Calculated properties

TASK run on Ge3MoSiV (Cm) finished: average DOS within approximately ±0.4 eV of the Fermi level = 0.319 states/eV per atom
MACE-MPA-0 (machine-learned potential) run on Ti-Au compound TiAu3 (Pm-3m) finished: GH = 22.15 GPa, Hill Young's modulus EH = 62.95 GPa, elastic constant C11 = 149.8 GPa, elastic constant C12 = 124.3 GPa, elastic constant C44 = 32.03 GPa, Poisson's ratio (Hill) = 0.421
DFT (PBEsol) run on La-Pd-Cu compound La2PdCu (P4/mmm) finished: average DOS within approximately ±0.2 eV of the Fermi level = 1.027 states/eV per atom, average band velocity magnitude at EF = 3.910 10⁵ m/s, GH = 14.50 GPa, Hill Young's modulus EH = 40.52 GPa, elastic constant C11 = 88.34 GPa, elastic constant C12 = 57.59 GPa
DFT (PBEsol) run on Nb-Co-Ni-Ga compound Nb2Co8NiGa (P3m1) finished: mass per unit volume = 9.353 g/cm^3, mean distance to the closest neighbouring atom = 2.389 Å, lattice constant a = 4.641 Å, c = 7.477 Å, average Ga-site bond length (16 nearest neighbors) = 2.722 Å
hybrid DFT (HSE06) run on In3Ga3NP4As (P1) finished: volume per atom = 21.4 Å³/atom
DFT (r2SCAN) run on MgSiSe3 (C2/c) finished: mh* (harmonic average over directions) = 1.029 m_0
WC run on Sr-Mg-Y compound Sr3Mg4Y (P4/mmm) finished: lowest q = 0 optical phonon frequency ν_opt (minus sign if imaginary) = 59.50 cm-1
DFT (PBEsol) run on ordered InGa0.5Al0.5O3 (Cm), +0.5% (010) biaxial strain finished: volume per atom = 11.7 Å³/atom
DFT (r2SCAN) run on AsH4O8PRb2 (C2) finished: mass per unit volume = 3.089 g/cm^3, mean distance to the closest neighbouring atom = 1.451 Å, lattice constant a = 10.87 Å, unit-cell edge length b = 7.361 Å, c = 7.723 Å, β (conventional cell) = 134.6 deg
MACE-MPA-0 (machine-learned potential) run on VSiC2 (P3m1) finished: GH = 73.28 GPa, Hill Young's modulus EH = 192.3 GPa, elastic constant C11 = 307.3 GPa, elastic constant C12 = 120.6 GPa, elastic constant C13 = 123.0 GPa, elastic constant C33 = 210.1 GPa
vdW-DF3-opt2 run on zirconium tungsten nitride (Zr3WN6) (Cmc2_1) finished: computed direct band gap = 1.895 eV
r2SCAN+rVV10 run on V-Pd compound V2Pd (Fmmm) finished: average DOS within approximately ±0.4 eV of the Fermi level = 1.003 states/eV per atom